Computed values

ZrNiBe (Pnma) was studied in r²SCAN, where its B0 equals 141 GPa. Within r²SCAN, LuNbO4 (#141) is found to have a B0 of 146 GPa. RbLaO2 (R-3m) was studied in r²SCAN+rVV10, where its B0 equals 74 GPa. Al4CoFeNi2 (#123) was studied in r²SCAN, where its B0 equals 162 GPa. MnBe2 (Fd-3m) (no spin) was studied in r²SCAN, where its B0 equals 200 GPa. S4Sc5Sn (#166) (nonmagnetic calculation) was studied in GGA-PBE, where its B0 equals 89 GPa. NdOs3Si3Th (#129) (nonmagnetic calculation) was studied in r²SCAN, where its B0 equals 127 GPa. Within r²SCAN, LuYNi2Sn (Pmmn) is found to have a B0 of 101 GPa.